Computed values

[DD-PBE0 on HSE06 geometries] β-Si3N4, chromium substitutional on silicon, charge -2, spin 2, about Cs symmetry, nucleus: N with 2 Si at 1.66 Å and 1 Cr at 1.96 Å, 1.96 Å from the atom with the most spin: isotropic ¹⁴N hyperfine coupling a = -3.09 MHz, axial ¹⁴N hyperfine coupling b (A∥ = a + 2b) = 0.40 MHz, net spin on the atom (in its Voronoi cell) = 0.062 electrons